{"formula": "Sc4Pd2CuAg", "sg": "R-3m", "xc": "r²SCAN", "lightness in the CIE L*a*b* color space": 68, "CIE 1976 a* coordinate": 13, "color parameter b*": 18, "C*ab": 23}
{"formula": "Sc4Au5Zn", "sg": "P4/mmm", "xc": "r²SCAN", "g(EF) [per eV per atom]": 0.48}